Calculations on ordered RuGe0.5Si0.5 in P21, No. 4 (ε_[100] = +1.5%, uniaxial) with PBEsol yield an a-axis lattice constant of 4.826 Å, a unit-cell parameter b of 4.736 Å, a c-axis length of 4.745 Å, a mass density of 9.275 g/cm^3, a mean nearest-neighbor separation of 2.413 Å and a shortest Ge nearest-neighbour distance of 2.433 Å.
With r2SCAN+rVV10, we obtain for Ga2NBr in P-6m2, No. 187 an a-axis lattice constant of 3.277 Å, a c-axis length of 18.11 Å, a mass density of 4.601 g/cm^3 and a mean nearest-neighbor separation of 2.268 Å.
With PBE, we obtain for K2Li3GaO4 in P21/c an a-axis lattice constant of 5.593 Å, a unit-cell parameter b of 8.909 Å, a c-axis length of 11.04 Å, a mass density of 3.016 g/cm^3, a mean nearest-neighbor separation of 2.078 Å and an angle β between the conventional lattice vectors a and c of 111.4 degrees.
Calculations on K3Ta2NbO9 in P4/mmm, No. 123 with PBEsol yield an a-axis lattice constant of 3.986 Å, a c-axis length of 11.96 Å, a mass density of 6.260 g/cm^3, a mean nearest-neighbor separation of 2.157 Å, a shortest Ta nearest-neighbour distance of 1.993 Å and a maximum distance from Ta to its first-shell neighbors of 1.993 Å.
Calculations on Na3HfF8 in Cmcm (-3% biaxial strain in the (010) plane) with PBE yield an a-axis lattice constant of 7.299 Å, a unit-cell parameter b of 14.56 Å, a c-axis length of 6.898 Å, a mass density of 3.618 g/cm^3, a mean nearest-neighbor separation of 2.075 Å and a shortest Hf nearest-neighbour distance of 1.989 Å.
In experiments on unstrained ZnO (wurtzite, P63mc), a = 3.249, c = 5.207 Å (300 K). In experiments on unstrained ZnO (zincite, P63mc), the density is 5.7 g/cm³. With PBE, we obtain for wurtzite ZnO ((11-20) in-plane biaxial strain of -1.5%) an a-axis lattice constant of 3.264 Å, a c-axis length of 5.226 Å, a mass density of 5.520 g/cm^3, a mean nearest-neighbor separation of 1.995 Å, a shortest Zn nearest-neighbour distance of 1.995 Å and a maximum distance from Zn to its first-shell neighbors of 2.002 Å.
Calculations on Ce3ZrO8 in P4/mmm with PBEsol yield an a-axis lattice constant of 3.753 Å, a c-axis length of 10.66 Å, a mass density of 7.069 g/cm^3 and a mean nearest-neighbor separation of 2.289 Å.
With PBEsol, we obtain for Ga2AsCl in Pmn21, No. 31 ((001) in-plane biaxial strain of +1%) an a-axis lattice constant of 3.985 Å, a unit-cell parameter b of 5.765 Å, a c-axis length of 9.150 Å, a mass density of 3.947 g/cm^3, a mean nearest-neighbor separation of 2.426 Å and a shortest Cl nearest-neighbour distance of 2.478 Å.
With PBE, we obtain for Nd3Ni13C2 in P6/mmm, No. 191 an a-axis lattice constant of 5.043 Å and a c-axis length of 10.72 Å.
Calculations on Rb2K2Mn3O6 in C2/m with PBE+U yield an a-axis lattice constant of 10.04 Å, a unit-cell parameter b of 6.395 Å, a c-axis length of 8.217 Å and an angle β between the conventional lattice vectors a and c of 90.40 degrees.
Calculations on ordered PtS0.75Se1.25 in P3m1, No. 156 ((0001) in-plane biaxial strain of -1.2%) with r2SCAN+D3(BJ) yield an a-axis lattice constant of 3.613 Å, a c-axis length of 21.45 Å, a mass density of 8.707 g/cm^3, a mean nearest-neighbor separation of 2.454 Å, a shortest Se nearest-neighbour distance of 2.482 Å and a maximum distance from Se to its first-shell neighbors of 2.492 Å.
With PBEsol, we obtain for HfZrTiN3 in P3m1, No. 156 an a-axis lattice constant of 3.136 Å, a c-axis length of 7.640 Å, a mass density of 9.176 g/cm^3, a mean nearest-neighbor separation of 2.190 Å, a shortest Zr nearest-neighbour distance of 2.247 Å and a maximum distance from Zr to its first-shell neighbors of 2.284 Å.